Calculated properties

| Crystal | Space group | Theory | Result |
|---|---|---|---|
| KSnFI2 | P21/m | HSE06+D3(BJ) | formation energy per atom -1.75 eV/atom |
| GaAlP$_2$ | R$\bar{3}$m, No. 166 | SOGGA | volume 20.4 A^3/atom |
| Ca$_2$Sn$_2$SiP | P4mm, No. 99 | HSE03 | DOS within ~0.2 eV of E$_F$ 0.346 states/eV per atom |
| TaGe$_2$ | I4/mmm, No. 139 | SCAN | formation energy per atom -0.22 eV/atom |